Computed values

We ran r2SCAN meta-GGA on Sc4Rh7Ge6 (Im-3m) and found that its ρ is 8.28 g cm⁻³, its decomposition energy ΔEd (compound minus competing phases) is -62 meV/atom, its atomisation energy per atom is 5.54 eV/atom and its total DOS at the Fermi energy is 0.44 per eV per atom. As measured, Sc4Rh7Ge6 (Im-3m) has a density of 8.269 g/cm³ (U4Re7Si6 type, 293 K).
When a (0 1 1) slab of thorium diselenide (Pnma) is calculated with r2SCAN+rVV10, the surface energy σ is 0.72 J m⁻².
We ran DFT (PBE) on CaAu (Pm-3m) and found that its mean atomic volume is 24.2 A^3/atom.
When CaSiSe3 (C2/c) is calculated with r2SCAN+rVV10, the calculated band gap Eg is 2.08 eV.
We ran r2SCAN meta-GGA on ZrPtAu (I4mm) and found that its ρ is 14.82 g cm⁻³, its decomposition energy ΔEd (compound minus competing phases) is 16 meV/atom, its atomisation energy per atom is 5.89 eV/atom and its total DOS at the Fermi energy is 0.35 per eV per atom.
When a (10-11) slab of HgZn2F6 (P-31m) (against: GaN) is calculated with band alignment in G0W0 (on r2SCAN's bands), the G0W0 ionization potential is 10.48 eV, the G0W0 electron affinity is 5.00 eV, the G0W0 conduction band offset relative to GaN is -1.53 eV, the G0W0 hole injection barrier from GaN is 3.46 eV and the G0W0 barrier min(Φe, Φh) for injection from GaN is -1.53 eV.
We ran r2SCAN+rVV10 on the (001) surface of RhTaF8 (P-1) and found that its E_vac − E_VBM is 8.07 eV.
We ran r2SCAN meta-GGA on a (1 1 0) slab of LiNi2Ga (Fm-3m) (no spin) and found that its work function is 4.12 eV.
We ran r2SCAN+rVV10 on Y2MgOs (Fm-3m) and found that its E_form is -0.12 eV/atom.
When CaCuSb (P63/mmc) is calculated with DFT (PBE), the net spin moment is 0.00 μB per atom.
We ran r2SCAN+rVV10 on LuAcPt (P4/nmm) and found that its E_form is -0.94 eV/atom.
When Heusler LuPd2Sn is calculated with r2SCAN meta-GGA, the calculated band gap Eg is 0.00 eV. In the lab, LuPd2Sn (Fm-3m) shows a band gap of 0 eV (BiF3 type, a metal, no gap).
When ZrSnW2S6 (P63/m) is calculated with r2SCAN meta-GGA, the mean atomic volume is 21.2 A^3/atom.
We ran r2SCAN+rVV10 on NaTaTe2 (P63/mmc) and found that its effective mass of electrons is 0.49 m_0.
When Al3IrO6 (R3) is calculated with r2SCAN meta-GGA, the mean atomic volume is 9.2 A^3/atom.
We ran r2SCAN meta-GGA on ZnRhF5 (C2/c) and found that its calculated band gap Eg is 1.64 eV.
We ran r2SCAN+rVV10 on Ge8Sb2Te11 (P-3m1) and found that its E_form is -0.05 eV/atom.
We ran r2SCAN+rVV10 on a (0 0 1) slab of La2RuTl (Pmmn) and found that its work function is 2.92 eV.
We ran DFT (PBE) on Ra3Rh4Pb4 (I4/mmm) and found that its E_form is -0.24 eV/atom.
We ran PBE plus HSE06's difference at one k-point, with HSE06 band edges on 7 µm thick silicon (doping level 5.5E14/cm³) containing oxygen impurities and found that its first level above the valence band edge is 0.838 eV and its last level's depth below the conduction band minimum is 0.317 eV.
When NiInAsO6 (P312) is calculated with r2SCAN+rVV10, the net spin moment is 0.00 μB per atom.
When scheelite calcium tungstate is calculated with HSE06 hybrid DFT, the calculated band gap Eg is 5.71 eV.
We ran DFT (PBE) on YScCu2 (Fm-3m) and found that its mean atomic volume is 19.2 A^3/atom.
When delafossite CuCoO2 (R-3m) is calculated with r2SCAN meta-GGA, the calculated smallest direct gap is 1.56 eV.